Calculated properties

Formula, Space group, Theory, Remark, Debye temperature Θ_D from the average sound velocity [K]
AuCo3Sn4, P2/m, PET-OMat-S (machine-learned potential), -, 252.9
ScGaAlInO6, R3, LDA, -, 629.0
HfMoN₂, #187, PBE, -, 590.0
Li₄Mg₃Bi, #229, PET-OMat-S (machine-learned potential), -, 283.7
YScInN₃, #44, PBE, -, 552.4
Mg₄AsBrCl₄, #38, r²SCAN, -, 240.8
In₂AlAs₂Sb, #44, PBEsol, doubtful, 248.3
TaNbTe8, P422, PBE, -, 187.5
Cd8Se3STe4, P3m1, PBEsol, -, 160.9
NbV₂MoO₆, #146, PET-OMat-S (machine-learned potential), doubtful: it relaxed to a cell whose proportions differ from the given one's by over 8%, 536.3
Al₂PN, #115, PET-OMat-S (machine-learned potential), -, 673.7
Cs₄SnPb₃Cl₁₂, #229, MACE-MPA-0 (machine-learned potential), -, 164.0
Mg₁₀Al₃In, #8, PET-MAD-S 1.6 (machine-learned potential), -, 379.1
ZnCdO₂, #115, MACE-MPA-0 (machine-learned potential), -, 290.9
Li4H8O4IBr2Cl, Pm, MACE-MPA-0 (machine-learned potential), -, 286.1
Al₅PAs₃Sb, #8, PET-OMAD-S (machine-learned potential), -, 360.3
LiNa₂AgO₂, #15, MACE-MPA-0 (machine-learned potential), -, 233.2
ScInAlN₃, #156, PBEsol, -, 695.7
KNaNiF₆, #216, PBE+U, -, 304.2
Sr4ZrTi3O12, Im-3m, SevenNet-0+D3(BJ) (machine-learned potential), -, 625.1
Si₅C₃Sn₂, #8, PET-OMat-S (machine-learned potential), -, 428.8
Si₂COS, #9, MACE-MPA-0 (machine-learned potential), -, 534.6
AlInP₂, #115, PBE+D4, -, 376.2
YSc₂AlO₆, #146, MACE-MPA-0+D3(BJ) (machine-learned potential), -, 631.7